| formula | symmetry | case | functional | result |
|---|---|---|---|---|
| cubic Cs₂F₆NaZn | Fm3̄m | under 4 GPa pressure | DFT-r2SCAN | a 8.481 Å; calculated density 5.097 g/cm^3; nearest-neighbor distance averaged over all atoms 2.194 Å; shortest bond length from Cs to its first coordination sphere 3.004 Å; d_max from Cs to its first coordination shell 3.004 Å; ΔV/V -7.349 % |
| orthorhombic CoMnNi₄ | Pmmm | - | DFT-r2SCAN | a 2.527 Å; b 3.455 Å; unit cell dimension c 7.590 Å; calculated density 8.735 g/cm^3; nearest-neighbor distance averaged over all atoms 2.470 Å; Co–neighbour distance averaged over the 12 closest atoms 2.477 Å |